First-principles data

- InKCl2 (space group R-3m): PET-OMat-S (machine-learned potential) (remark: without LO-TO splitting) highest zone-center phonon frequency 201 cm⁻¹
- Ga2AsSb (space group P3m1), -1.2% uniaxial strain along [11-20]: DFT-PBEsol (remark: without LO-TO splitting) highest zone-center phonon frequency 254 cm⁻¹
- AlCdPSe (space group R3m): DFT (r2SCAN) hole mass (harmonic mean over directions) 0.344 m_e
- RuNb3 (space group Pm-3n): rSCAN (remark: doubtful: it includes the strain energy of another functional's geometry) energy relative to the P4/mmm structure 0.30 meV/atom
- CdI2-type SiS2 (space group P-3m1), +0.75% strain applied along the [11-20] axis: optB88-vdW calculated smallest direct gap 1.962 eV
- Pb2TeCl2 (space group C2/m): hybrid DFT (HSE06) calculated band gap 2.4 eV
- ZnScGaSe3Te (space group P1): DFT-PBEsol bulk modulus 29 GPa
- TiPt6Pd (space group P4/mmm): MACE-MPA-0 (machine-learned potential) (remark: without LO-TO splitting) highest zone-center phonon frequency 191 cm⁻¹